Simulation summary

crystal, symmetry, case, theory, remark, ionization energy [eV], expt.
LiZnP, -, "(110)-oriented film, around 14 Å in thickness", PW91, -, 4.2, -
wurtzite GaN, -, "(11-20) slab, d_slab = 14.3 Å", WC, -, 5.9, GaN (P63mc): ionisation energy 7.5 eV (p-type; sum of electron affinity and band gap)
WTe2, R3m, "sheet, 2 layers", rVV10, doubtful, 4.8, -
MoTe2, -, isolated sheet, PBE, -, 4.9, -
Ga6P3Sb2As, "C2, monoclinic", "(100) slab, d_slab = 18.4 Å", PBE, -, 4.8, -
ScAlO3, C2/m, "(001) surface, 19.2 Å film", RPBE, -, 5.8, -
PbSnO2, P21/m, "sheet, 2 layers", HSE06@PBE, -, 4.8, -
Ruddlesden–Popper Cs2CdCl4, I4/mmm, "(100) surface, 13.4 Å film", PBE, -, 6.0, -
ordered Hf0.5Zr0.5O2, "P21, monoclinic", "(100) slab, d_slab = 10.1 Å", PBE, -, 7.2, -
CdHgS2, P3m1, "(11-20) surface, 6.3 Å film", r2SCAN, -, 6.2, -
GeSiO4, C2221, "(110) surface, 15.2 Å film", r2SCAN, -, 8.7, -
hexagonal LiZnSb, "P63mc, hexagonal", "(10-10) slab, d_slab = 7.7 Å", SCAN, -, 4.2, -
InGa2P3, "Imm2, orthorhombic", "(010) slab, d_slab = 5.9 Å", HSE06@PBE, -, 5.8, -
BN, -, sheet, LDA, -, 6.1, -
Y3C2I, "P-3m1, trigonal", "(11-20) slab, d_slab = 7.5 Å", PBE, -, 2.9, -
CdTe, -, "(110)-oriented film, roughly 9 Å in thickness, outermost Te sites occupied by S", HSE06@PBE, -, 6.0, -
ordered Hf0.5Ti0.5O2, "P21212, orthorhombic", "(010) slab, d_slab = 5.1 Å", HSE06, -, 7.7, -
ordered Ge0.25Si0.75, "P2/m, monoclinic", "(100) slab, film thickness: 12.8 Å, termination: H", PBE, -, 4.7, -
CdCl2-type CdBr2, R-3m, "sheet, 1 layer", PBE+D3(BJ), -, 7.2, -
4H-PbI2, "P63mc, hexagonal", "isolated sheet, 1L", RPBE+D3, -, 6.3, -
ZnS, P42/mnm, "(001) surface, 15.2 Å film", PBE+D3(BJ), -, 6.0, ZnS (phase not stated): ionisation energy 7.5 eV (photothreshold)
GaAlP2, Pmn21, "(100) surface, 7.7 Å film", LDA, -, 5.9, -
orthorhombic tridymite (SiO2), "C2221, orthorhombic", "(110) slab, d_slab = 13.2 Å", PBE+D3, -, 6.5, SiO2 (amorphous): ionisation energy 9.4 eV
KF, Fm-3m, "(001) surface, 16.3 Å film", r2SCAN, -, 6.4, KF (Fm-3m): ionisation energy 10.44 eV (photoelectric threshold)